Calculated properties

When a sheet of At2 Cd1 (#166) (1L nanosheet) is calculated with rVV10, the m_h* (harmonic average over directions) is 0.570 mₑ.
We ran PBEsol+DMFT on In2 Rh1 (#140) and found that its largest long-lived d-shell local moment in the paramagnetic state is 0.048 Bohr magnetons, its maximum instantaneous local moment of a d shell is 1.141 Bohr magnetons and its m*/m_band is 1.056.
When Pt substituting for Nb in GdNbO4 (C2/c) (1 in 4) is calculated with HISS, the computed ε(lowest unoccupied) − ε(highest occupied) is 2.093 eV, the net spin magnetic moment per cell is 29 Bohr magnetons and the maximum local spin moment is 6.940 Bohr magnetons.
When Ga replacing Sn (Ga_Sn) in In1 Sb1 Sn1 (#156) (x_Ga = 25%) is calculated with HSEsol, the near-Fermi-level density of states (DOS, window half-width ≈ 0.4 eV) is 0.317 states/eV per atom.
We ran vdW-DF-cx on Zr replacing Nb (Zr_Nb) in Nb1 Ta1 W2 (#216) (1/8 substitution) and found that its near-Fermi-level density of states (DOS, window half-width ≈ 0.4 eV) is 0.737 states/eV per atom.
When Rb2CuAuI4Br2 (Fmmm) is calculated with PBE0 (remark: doubtful: it includes the strain energy of another functional's geometry), the energy of mixing ΔE_mix (reference states: Rb2CuAuI6 and Rb2CuAuBr6, both in space group I4/mmm) is 7.145 meV per atom.
When Fe6GaGe (Fm-3m) is calculated with DFT (PBEsol), the mean atomic volume is 12 Å³ per atom.
When the (100) surface of Co2Ni (I4/mmm) (6.1 Å film) is calculated with DFT (PBEsol), the near-Fermi-level density of states (DOS, window half-width ≈ 0.2 eV) is 1.094 states/eV per atom, the electron spin polarization in an energy window around E_F is -70.09 % and the maximum local spin moment is 1.855 Bohr magnetons.
When a sheet of Br6 Cd1 V2 is calculated with DFT (PBEsol), the ionization potential is 4.5 eV.
When Ba4 Li1 O12 Sb3 (#229) is calculated with DFT (r2SCAN), the computed widest band gap in the vicinity of the Fermi level is 2.483 eV and the computed ε(lowest unoccupied) − ε(highest occupied) is 2.483 eV.
We ran DFT (PBEsol) on a neutral Ir-site vacancy (V_Ir) in Cu2 Ir1 Mg3 (#164) (48-atom supercell, referenced to the pure elements) and found that its E_form is 0.7 eV.
We ran PET-OMat-S (machine-learned potential) on Ag1 Cl7 Cs2(010) (#139) (15.1 Å thick layer) and found that its surface energy per unit area is 0.1 J/m^2.
We ran hybrid DFT (HSE06) on Co1 Rh1(110) (#141) (10.2 Å thick layer) and found that its magnetic moment per atom is 1.6 Bohr magnetons per atom.
When a sheet of Bi2 Ca1 O4 (#166) (2 ML) is calculated with r²SCAN+rVV10, the electron effective mass is 1.00 mₑ.
We ran DFT (r2SCAN) on In2SnO5 (Cmcm) (remark: doubtful) and found that its m_h* (harmonic average over directions) is 1.156 mₑ.
We ran rev-vdW-DF2 on alpha-PtO2 (P-3m1) and found that its mean atomic volume is 12 Å³ per atom.
When Cs1 O4 Rb3 Rh1 (#8) is calculated with M06-SX, the computed VBM–CBM gap is 2.9 eV.
When the (0001) surface of trigonal Na3InCl6 (P-31c) (18.5 Å film) is calculated with mTASK, the computed lowest direct bandgap is 5.441 eV.
When Fe3 Ir1 (#225) is calculated with r²SCAN+rVV10, the near-Fermi-level density of states (DOS, window half-width ≈ 0.4 eV) is 0.435 states/eV per atom, the electron spin polarization in an energy window around E_F is -23.90 % and the maximum local spin moment is 3.066 Bohr magnetons.
When Ru replacing Ir (Ru_Ir) (6-fold site) in Ir3 Ni5 Si8 (#8) (1/6 substitution) is calculated with hybrid DFT (HSE06), the energy of substitution is 0.3 eV.
When Ge3 Ni2 O8(100) (#12) (4.7 Å thick layer) is calculated with hybrid DFT (HSE06), the mean NN distance is 1.867 Å, the height difference between the highest and lowest nuclei in the film is 3.205 Å and the smallest interatomic separation is 1.857 Å.
We ran DFT (LDA) on Al1 La2 Mg1(110) (#123) (10.7 Å thick layer) (remark: doubtful: the cells may differ in a second way, such as a distortion that only some of them made, so their differences needn't come from the stated change) and found that its vacuum work function is 3.1 eV.
When Cu4Si2Se5S (Cm) is calculated with PET-OMAD-S (machine-learned potential), the G_H is 30.29 GPa, the E_VRH is 80.07 GPa, the maximum zone-centre phonon frequency ω_max of the modelled cell is 427.8 1/cm, the energy of mixing ΔE_mix (reference states: Cu2SiS3 and Cu2SiSe3, both in space group Cmc21) is 6.820 meV per atom, the Poisson's ratio (Voigt–Reuss–Hill average) is 0.322 and the aggregate compressional wave velocity V_P is 4.710 km s⁻¹.
We ran rVV10 on Pb1 Ta7 W8 (#12) (distant pair) and found that its near-Fermi-level density of states (DOS, window half-width ≈ 0.4 eV) is 0.697 states/eV per atom.
We ran hybrid DFT (HSE06) on Ag1 Nb1 Rb2 S4(010) (#70) (16.9 Å thick layer) and found that its electron affinity is 2.9 eV.
When P replacing O (P_O) (site 4 of 4) in I3 Na1 O8 (#81) (x_P = 3.12%) is calculated with DFT (LDA) (remark: doubtful), the computed widest band gap in the vicinity of the Fermi level is 1.445 eV.
We ran DFT (PBEsol) on neutral Li in an interstitial position (Li_i) in Cd2 Se3 Te1 Zn2 (#6) (32-atom supercell, referenced to the pure elements) and found that its E_form is -0.1 eV.
When Ga2 In1 Sn1(101) (#129) (12.3 Å thick layer) is calculated with DFT (r2SCAN), the vacuum work function is 4.2 eV.
When neutral antisite Os on the Cl sublattice (Os_Cl) in a sheet of Cl2 O2 Os1 (20-site supercell) is calculated with r²SCAN+SOC (remark: doubtful), the vacuum work function is 6.6 eV.
We ran SevenNet-l3i5 (machine-learned potential) on Al2 Ni10 S1 Se3 (#38) (remark: doubtful: it includes the strain energy of another functional's geometry) and found that its heat of formation is -0.4 eV atom⁻¹.
We ran DFT (PBEsol) on Sn4 Ti6 Zr1 (#166) and found that its heat of formation is -0.5 eV atom⁻¹.
When Ag2 Au1 Pt1 (#187) is calculated with EAM (force field), the mean atomic volume is 16 Å³ per atom.